Calculated properties

interstitial carbon near the 4H-SiC(11-20)/SiO₂ interface, 4.6 Å into the amorphous SiO2 from interface 2, bonded to 1 O + 1 Si at charge +2, bonded to 1 O + 2 Si at charge -2, Fermi level at the VBM of 4H-SiC, against graphite
functional: r²SCAN
remark: one site in one model; includes a wider rearrangement of the stack; not checked against measurements
formation energy (charge +1): 4.61 eV
formation energy (charge 0): 4.72 eV

aqueous reaction of the OH⁻ ion with ZrF₃-NH₂ (a model cluster for the oxidised surface of zirconium nitride) that breaks the Zr–N bond, 3 additional explicit water molecules, 1 M etchant, hydrolysis
functional: ωB97M-V/C-PCM//B3LYP-D4
remark: this method missed its lab check; the metal has fewer neighbors than in many solids, so may react far more easily than its film; the metal may hold too few waters; ωB97M-V's barriers on metals are below measured ones
Gibbs energy barrier at 25 °C (largest rise from the reactants or any minimum reached first): 59.7 kJ/mol
log10 of the Eyring rate per bond in s⁻¹ (25 °C, 1 mol/L of etchant): 2.3

a single Ru adatom at an A step (with a square microfacet) of Pd(111)
functional: GGA-PBEsol
remark: the adatom is metastable, as it's lower once it enters or rearranges the surface
distance to the nearest Pd atom (at the step's foot): 2.49 Å
Bader charge (at the step's foot): 0.35 e
magnitude of its Hirshfeld spin moment (at the step's foot): 2.28 μB

amorphous In-Zn oxide (In:Zn = 1:2), O atom (neighbours Zn at 1.96 Å (which has 4 O), In at 2.15 Å (5 O), In at 2.15 Å (4 O), Zn at 2.21 Å (5 O); 2.2 Å from the defect) at an O vacancy (charge +2; the missing O was bonded to 1 In and 3 Zn; nearest metals Zn at 2.0 Å, Zn at 2.1 Å, Zn at 2.5 Å, In at 2.8 Å and In at 2.9 Å)
functional: r2SCAN ΔSCF
remark: not checked against measurements; a learned potential made the glass; includes a lasting rearrangement of the glass; without the cell's charged background, about 0.2 eV higher per unit of positive charge
core-level O 1s binding-energy shift (relative to its element's mean in the defect-free film): 0.41 eV